DFT results

crystal & space group & system & method & remark & result \\
\hline
Ta$_{2}$Se$_{3}$ & P2$_{1}$/m & - & PET-MAD-S 1.6 (machine-learned potential) & - & cell volume per atom 20.4 A^3/atom \\
Sc2In3GaN6 & Cm & -2.4% biaxial strain in the (001) plane & DFT-PBEsol & - & distance from nitrogen to the furthest atom in its first coordination sphere 2.380 Å; strain along the (001) plane normal 2.048 % \\
Cr$_{4}$S$_{3}$OBr$_{4}$ & - & 2D sheet & DFT (LDA) & doubtful & E$_{vac}$ − E$_{VBM}$ 5.66 eV \\
TiZrHfSiO$_{8}$ & I$\bar{4}$m2 & +2% equibiaxial strain in (110) & HSE03 & - & calculated band gap 4.93 eV \\